First-principles data

| Formula | Symmetry | Case | Theory | Remark | Result |
|---|---|---|---|---|---|
| RuPt3(110) surface | P4/mmm, no. 123 | 7.7 Å film | DFT-HSE06 | doubtful: it includes the strain energy of another functional's geometry | surface formation energy 2.41 J m⁻² |
| SrAg2BiF8 | P-1, no. 2 | neutral V_Ag, 36-atom cell | DFT-HSE06 | doubtful: the average over energy may be far from the value at the Fermi level itself, and can even change the other way | N(E) within ~0.4 eV of EF 0.354 states/eV per atom |
| rock-salt SnTe | Fm-3m, no. 225 | Ti_Sn, 1 in 16 | DFT-r2SCAN | - | total spin moment ms of the cell 2 μB; maximum atom-resolved spin moment 1.757 μB |
| InGaTeS5 | P1 | - | DFT-PBEsol | doubtful: it relaxed to a cell whose proportions differ from the given one's by over 8% | cell volume per atom 26.2 Å^3/atom |
| HfCoSi(001) surface | Pnma, no. 62 | 3.5 Å film | DFT-HSE06 | doubtful: it includes the strain energy of another functional's geometry | surface formation energy 2.64 J m⁻² |
| Zn4Al3 | P63/m, no. 176 | neutral Al_Zn (next to 3 Al and 9 Zn), 28-atom cell, Al-rich | DFT-HSE06 | doubtful: it includes the strain energy of another functional's geometry | E_f 0.29 eV |
| Ca2AsH(100) surface | P4/nmm, no. 129 | 8.7 Å film | HSE03 | doubtful: it includes the strain energy of another functional's geometry | surface formation energy 0.60 J m⁻² |
| TaNiSi | Pnma, no. 62 | neutral Si_Ni, 24-atom cell | DFT-r2SCAN | - | N(E) within ~0.4 eV of EF 0.405 states/eV per atom |
| Ti3Ir2Zn3 | P-62m, no. 189 | - | DFT-PBEsol | without LO-TO splitting | highest Γ-point phonon frequency 328 cm^-1 |
| Y3Cu2In3 | P-62m | - | PET-OMat-S (machine-learned potential) | - | cell volume per atom 23.1 Å^3/atom |
| FePt5(110) surface | P4/mmm, no. 123 | 7.7 Å film | MEAM (force field) | - | surface formation energy 2.41 J m⁻² |
| CdHg4ZnS6(010) surface | Cm, no. 8 | 6.1 Å film | Stillinger-Weber (force field) | - | surface formation energy 0.67 J m⁻² |